DFT results

monoclinic hafnium dioxide, (F(i)–Ti(Hf)) defect complex, charge -2, spin 1/2, about C1 symmetry, nucleus: O with 1 Ti at 1.97 Å and 2 Hf at 2.05 to 2.08 Å, 1.97 Å from the atom with the most spin
functional: HSE06
net p-electron spin within the atom's projector augmented-wave sphere: -0.010 electrons

theta-aluminium oxide, (H(i)–N(O)) defect complex, charge -1, spin 1/2, on the O site with 3 Al at a mean 1.83 Å, about Cs symmetry, nucleus: O with 3 Al at 1.79 to 1.86 Å, 2.39 Å from the atom with the most spin, mean of 2 alike
functional: HSE06
remark: this charge is never the stable one
net p-electron spin within the atom's projector augmented-wave sphere: 0.020 electrons

anatase (titania), (Y(Ti)–F(O)) defect complex, charge +1, spin 1/2, about C2v symmetry, nucleus: Ti with 6 O at 1.82 to 2.14 Å, 2.14 Å from the atom with the most spin, mean of 2 alike
functional: HSE06
remark: a lower, rearranged state exists
net p-electron spin within the atom's projector augmented-wave sphere: -0.003 electrons
d contribution to the site's PAW-sphere spin magnetisation: -0.018 electrons

wurtzite aluminum nitride, (Mg(Al)–Be(Al)) defect complex, charge 0, spin 1, about C1 symmetry, nucleus: N with 3 Al at 1.88 to 1.89 Å, with the most spin
functional: HSE06
net p-electron spin within the atom's projector augmented-wave sphere: 0.490 electrons

rocksalt magnesia, (V(Mg)–Sc(Mg)) defect complex, charge 0, spin 1/2, about Cs symmetry, nucleus: O with 5 Mg at 2.14 to 2.22 Å, with the most spin
functional: HSE06
remark: HSE06, which gave the structure, may spread the hole too far
net p-electron spin within the atom's projector augmented-wave sphere: 0.620 electrons

hexagonal lanthanum(III) oxide (P-3m1), point defect Sb(La), charge +1, spin 1/2, about C3v symmetry, nucleus: O with 1 Sb at 1.99 Å and 3 La at 2.53 to 2.66 Å, 1.99 Å from the atom with the most spin, mean of 3 alike
functional: HSE06
remark: this charge is never the stable one
net p-electron spin within the atom's projector augmented-wave sphere: 0.135 electrons

β-gallia (C2/m), (Zn(Ga)–Fe(Ga)) defect complex, charge -1, spin 5/2, on the Ga site with 4 O at a mean 1.84 Å and the Ga site with 6 O at a mean 2.00 Å, about C1 symmetry, nucleus: O with 3 Ga at 1.85 to 2.09 Å and 1 Fe at 2.15 Å, 2.15 Å from the atom with the most spin
functional: HSE06
net p-electron spin within the atom's projector augmented-wave sphere: 0.052 electrons